URhAl [P-62m], uniaxial [0001] strain of +2.25%, laterally clamped by HISS → density of states N(E) averaged over approximately EF ± 0.2 eV 0.447 states/eV per atom, spin polarization ratio near the Fermi energy 8.20 %, maximum atom-resolved spin moment 1.992 μ_B; vs experiment: unstrained URhAl (ZrNiAl type, P-62m): ordered moment = 0.94 μB (for U, polarized neutron diffraction)
CrTi₂HfN₄ [R3m] by r2SCAN → density of states N(E) averaged over approximately EF ± 0.2 eV 0.296 states/eV per atom, spin polarization ratio near the Fermi energy -19.93 %, maximum atom-resolved spin moment 2.462 μ_B
In₄NP₂Sb [P3m1] by HSE06 → density of states N(E) averaged over approximately EF ± 0.2 eV 0.091 states/eV per atom
Zr₂TiC₂ [P4/mbm] by OFR2 → density of states N(E) averaged over approximately EF ± 0.2 eV 0.816 states/eV per atom
TiMnTe4 [C2/m], at 8 GPa by r2SCAN+SOC → density of states N(E) averaged over approximately EF ± 0.2 eV 0.386 states/eV per atom, maximum atom-resolved spin moment 3.520 μ_B, magnitude of the largest atomic orbital magnetic moment 0.066 μ_B
CrV₃ [P4/nmm] by LDA → density of states N(E) averaged over approximately EF ± 0.2 eV 1.280 states/eV per atom
TiZrCN [R3m], uniaxial [1-100] strain of -2.4%, laterally clamped by HSE06 → density of states N(E) averaged over approximately EF ± 0.2 eV 0.237 states/eV per atom, average electron speed at the Fermi level 8.283 10⁵ m/s
Al₃Cu₄ [I4/mmm], under uniaxial strain of +1% in the [001] direction by r2SCAN → density of states N(E) averaged over approximately EF ± 0.2 eV 0.186 states/eV per atom, total energy per atom referenced to zero strain 0.337 meV atom⁻¹, σ (uniaxial, tension positive) 0.998 GPa
Ga₂B₂N₃Sb [R3m] by PBEsol → density of states N(E) averaged over approximately EF ± 0.2 eV 0.131 states/eV per atom
Ba₅AuZn₄ [P4/mmm], under uniaxial strain of +1.5% in the [100] direction by r2SCAN → density of states N(E) averaged over approximately EF ± 0.2 eV 0.873 states/eV per atom, σ (uniaxial, tension positive) 0.525 GPa
Ca2MgAg4In3 [P-4m2] by r2SCAN+rVV10 → density of states N(E) averaged over approximately EF ± 0.2 eV 0.502 states/eV per atom
Lu₂AuCu [Pmc2₁] by r2SCAN → density of states N(E) averaged over approximately EF ± 0.2 eV 0.700 states/eV per atom
BaSrPt2Pb6 [Amm2], on the lattice of BaSrPt2Sn6 by WC → density of states N(E) averaged over approximately EF ± 0.2 eV 0.368 states/eV per atom
RuCo₂CuAl₄ [I4/mmm], biaxially strained by -1.5% in the (001) plane by r2SCAN → density of states N(E) averaged over approximately EF ± 0.2 eV 0.256 states/eV per atom, total energy per atom referenced to zero strain 4.498 meV atom⁻¹, average in-plane stress (tensile positive) -4.304 GPa
Re₂MoTe₆ [C2/m] by HLE17 → density of states N(E) averaged over approximately EF ± 0.2 eV 0.700 states/eV per atom
Zr₂Si [I4/mcm], under uniaxial strain of +2.4% in the [110] direction by HSE06 → density of states N(E) averaged over approximately EF ± 0.2 eV 0.260 states/eV per atom